DFT results

At the GFN1-xTB (tight binding) level, SnSi5Ge6 (Pm) shows an average electron effective mass of 0.34 m_0.

At the r2SCAN level, Zn3PBi (Pmmm) (under an applied pressure of 16 GPa) shows an electronic density of states near the Fermi level (within about 0.4 eV) of 0.198 states/eV per atom.

At the r2SCAN level, Ga2AlNAs2 (I-4m2) shows a calculated lowest direct band-gap energy E_dir of 0.380 eV.

According to PBEsol, La2GaAl2As (Imm2) (+2.4% (001) biaxial strain, out-of-plane dimension fixed) has an electronic density of states near the Fermi level (within about 0.2 eV) of 0.264 states/eV per atom, an E(ε) − E(0) of 11.81 meV/atom and a mean in-plane stress (negative in compression) of 3.292 GPa.

According to LAK, a free-standing 2D crystal of ordered In0.5Ga0.5Se (biaxial in-plane strain ε = +0.75%) (remark: doubtful) has a VBM depth below vacuum of 6.21 eV.

At the r2SCAN level, VW2GeSi5 (I4mm) shows a cell volume per atom of 13.4 Å^3/atom.

At the r2SCAN level, Li2TaNbO6 (R3) (at 8 GPa) (remark: without LO-TO splitting) shows a highest-frequency Γ mode without LO–TO splitting of 926 1/cm.

According to r²SCAN+D3(BJ)-ATM, ordered Mg0.4Cd0.2Zn0.4Te (Imm2) has a cell volume per atom of 31.5 Å^3/atom.